Simulation summary

r2SCAN predicts that orthorhombic TbCo2In (space group Pmma) has a ΔEf of -0.30 eV/atom.

r²SCAN+rVV10 gives Tl3AsSe4 (space group Pnma) an electric field gradient Vzz at As of -1.06 ×10²¹ V/m², an asymmetry parameter of the electric field gradient at As of 0.49, a magnitude of the As quadrupole coupling constant of 7.98 MHz and an As NQR frequency ν_NQR (highest line) of 4.15 MHz.

r2SCAN gives orthorhombic TlBi2UO8 (space group Cmmm) a calculated band gap in the presence of spin-orbit coupling of 0.00 eV.

r2SCAN predicts that trigonal Ti2NH (space group P3m1) has a reflectivity at 450 nm of 53 %, a reflectivity at 550 nm of 55 %, a reflectivity at 633 nm of 58 % and a reflectivity at 650 nm of 58 %.

r2SCAN gives monoclinic Sr2(CN2)ICl (space group Cm) an atomic volume of 25.2 Å3/atom.

r²SCAN+U gives rhombohedral Na6NpO6 (space group R-3) a ΔEf of -2.20 eV/atom.

r2SCAN gives GdPdSbO6 (space group P312) an energy above the convex hull of 0.0 meV per atom, a crystal binding energy relative to isolated atoms of 4.96 eV/atom, a ρ_calc of 6.87 g/cm3 and a formation energy with SOC of -1.877 eV/atom.

r2SCAN predicts that hexagonal CeIrIn (space group P-62m) has an Ir–In nearest-neighbor distance of 2.75 angstrom and a Ce–Ir nearest-neighbor distance of 3.03 angstrom.

r2SCAN predicts that hexagonal Nb2VB6 (space group P6/mmm) has an occupation n_4d per Nb atom of 4.1, a normalized first moment of the occupied Nb 4d projected density of states about EF of -4.57 eV, an occupation n_3d per V atom of 3.9, a normalized first moment of the occupied V 3d projected density of states about EF of -3.37 eV, an occupation n_2p per B atom of 2.5 and a normalized first moment of the occupied B 2p projected density of states about EF of -6.25 eV.

r2SCAN gives orthorhombic CaIr2Al10 (space group Cmcm) a Ca 3d PDOS at EF (states/eV/Ca atom) of 0.16, an Ir 5d PDOS at EF (states/eV/Ir atom) of 0.15 and an Al 3p PDOS at EF (states/eV/Al atom) of 0.11.

r2SCAN predicts that cubic NbMn4Ru (space group F-43m) has an Im ε_inter at ħω = 0.5 eV of 58, an Im ε_inter at ħω = 0.75 eV of 49, an Im ε_inter at ħω = 1 eV of 45, an Im ε_inter at ħω = 1.25 eV of 51, an Im ε_inter at ħω = 1.5 eV of 45 and an Im ε_inter at ħω = 2 eV of 38.

r²SCAN+rVV10 gives Ag3IrI2Cl6 (space group C2/m) a Drude plasma frequency of 1.94 eV, a vF,rms of 2.21 ×10⁵ m/s, a ρλ of 32.0 ×10⁻¹⁶ Ω m², a smallest intraband plasma frequency of 1.03 eV, a largest principal plasma frequency of 2.52 eV and a resistivity scaling figure of merit ρλ for the best axis of 21.4 ×10⁻¹⁶ Ω m².

r2SCAN gives orthorhombic VNiB3 (space group Cmcm) a magnitude of the Ni quadrupole coupling constant of 14.6 MHz and a Ni NQR frequency ν_NQR (highest line) of 7.88 MHz.

r²SCAN+U predicts that monoclinic SrZnPuO5 (space group C2/c) has a size of the spin moment per plutonium atom with spin-orbit interaction included of 1.87 μB.

r2SCAN predicts that trigonal CsNi2S3 (space group P-3m1) has a mean Bader basin volume V_Bader of Cs of 37.0 Å^3, a mean Bader basin volume V_Bader of Ni of 11.8 Å^3 and a mean Bader basin volume V_Bader of S of 24.6 Å^3.

r²SCAN+rVV10 gives orthorhombic Cs2HgCl4 (space group Pnma) a hole effective mass along [010] of 0.64 m₀, an effective hole mass along the crystallographic c axis of 19 m₀ and an effective hole mass parallel to a of 26 m₀.

r2SCAN predicts that orthorhombic Hf2Pt2CuZn (space group Ibam) has a Pt–Zn nearest-neighbor distance of 2.63 angstrom, a dNN(Cu–Cu) of 2.65 angstrom and a Hf–Pt nearest-neighbor distance of 2.70 angstrom.

r2SCAN gives orthorhombic RbBaPO4 (space group Pnma) a first-order pressure coefficient of the electronic gap of 109 meV/GPa, a calculated hydrostatic deformation potential of the gap (dE_g/dlnV) of -6.46 eV, a calculated derivative of the smallest direct gap with respect to ln V of -6.46 eV and a modulus of hydrostatic compression of 59.2 GPa.

r²SCAN+rVV10 predicts that tetragonal LaGa2Bi (space group P4/mmm) has an elastic modulus c11 of 102 GPa, an elastic modulus c12 of 47.3 GPa, an elastic modulus c13 of 36.1 GPa, an elastic modulus c33 of 98.6 GPa, an elastic modulus c44 of 43.9 GPa and an elastic modulus c66 of 40.6 GPa.

r2SCAN gives orthorhombic SrZn(CN2)2 (space group Cmcm) an occupation n_3d per Zn atom of 9.9, an occupied Zn 3d band centre relative to the VBM of -5.55 eV, an occupation n_2p per C atom of 1.9, an occupied C 2p band centre relative to the VBM of -4.91 eV, an occupation n_2p per N atom of 4.2 and an occupied N 2p band centre relative to the VBM of -3.56 eV.

r²SCAN+rVV10 predicts that BaBiAuTe3 (space group P21/m) has a bulk modulus divided by modulus of rigidity of 1.91, a compressional wave velocity of 2.80 km/s, a shear wave velocity of 1.56 km/s, an average speed of sound of 1.73 km/s, a Debye temperature TD of 159 K and a κL,min of 0.31 W m⁻¹ K⁻¹.

r²SCAN+rVV10 gives tetragonal CsK2AgO2 (space group I4/mmm) an occupation n_2p per O atom of 5.2 and an occupied O 2p band centre relative to the VBM of -1.32 eV.

r²SCAN+rVV10 gives C10H12MnN2O8S2 (space group P21/c) a ΔEf of -0.57 eV/atom.

r2SCAN predicts that orthorhombic UFeSi (space group Pnma) has a size of the spin moment per uranium atom with spin-orbit interaction included of 1.86 μB, a size of the spin moment per iron atom with spin-orbit interaction included of 2.02 μB and a total spin moment (SOC included) of 0.42 μB per formula unit.

r2SCAN gives MgHfO3 (space group R3c) an effective mass of electrons of 2.10 m₀.

r2SCAN gives LaPdGe2 (space group Cmcm) an unscreened Drude ħω_p of 4.41 eV, a minimum Drude plasma frequency over polarization directions of 2.97 eV, a lowest plasmon excitation energy of 13.17 eV, an opaque-surface solar absorptance α_sol of 43 %, a fraction of daylight transmitted by a 10-nm-thick film of 30 % and a width of the hyperbolic region of 0.00 eV.

r2SCAN gives B2 TiNi an Im ε_inter at ħω = 0.5 eV of 70, an Im ε_inter at ħω = 0.75 eV of 25, an Im ε_inter at ħω = 1 eV of 22, an Im ε_inter at ħω = 1.25 eV of 15, an Im ε_inter at ħω = 1.5 eV of 7.9 and an Im ε_inter at ħω = 2 eV of 5.1.

r2SCAN gives orthorhombic FeNi2Au (space group Pmmm) a calculated bandgap energy of 0.00 eV.

r2SCAN predicts that rhombohedral CdSO3 (space group R-3) has an occupation n_4d per Cd atom of 10, an occupied Cd 4d band centre relative to the VBM of -6.93 eV, an occupation n_3p per S atom of 2.1, an occupied S 3p band centre relative to the VBM of -5.26 eV, an occupation n_2p per O atom of 5.0 and an occupied O 2p band centre relative to the VBM of -3.73 eV.

r²SCAN+U gives cubic Rb2PuBr6 (space group Fm-3m) a calculated bandgap energy of 1.29 eV.

r2SCAN gives tetragonal MgZrRh4Zn2 (space group P4/mmm) a bulk modulus B0 of 173 GPa.

r2SCAN gives Ti5GaAs2 (space group I4/mcm) a real part of the dielectric constant at a wavelength of 633 nm of -0.11 and an imaginary part of the dielectric function at 633 nm of 18.